First-principles data

Within DFT-r2SCAN, Ba2Fe2OS2F2 [I4/mmm] is found to have a field gradient Vzz (O) of -4.73 ×10²¹ V/m², a field gradient's asymmetry (O) of 0.08, a quadrupole coupling size (O) of 2.93 MHz, a highest NQR line (O) of 0.877 MHz, a field gradient Vzz (S) of -2.72 ×10²¹ V/m² and a field gradient's asymmetry (S) of 0.00. orthorhombic Ca₂Pd₂ZnAl [Ibam, no. 72] was studied in DFT-r2SCAN, where its mean Bader charge (Ca) equals 1.36 e, its mean Bader charge (Pd) equals -2.13 e, its mean Bader charge (Zn) equals 0.05 e and its mean Bader charge (Al) equals 1.49 e. orthorhombic CaCuScTe₃ [Pnma, no. 62] was studied in r²SCAN+rVV10, where its formation energy equals -1.25 eV/atom. Within r²SCAN shifted to the HSE06 gap, rhombohedral Sr₆CaHf(BO₃)₆ [R-3, no. 148] is found to have a refractive index at long wavelengths of 1.72, an electronic permittivity of 2.95, a refractive index at 589 nm of 1.73, a birefringence at long wavelengths of 0.008, a birefringence at 589 nm of 0.008 and a Abbe number of 61.